Computed values

Crystal, Space group, Theory, ρ_calc [g cm⁻³], Energy above the convex hull of competing phases [meV per atom], Cohesive energy Ec [eV/atom]
Cd2SnGeP4, I-4, r2SCAN meta-GGA, 4.68, 4, 3.02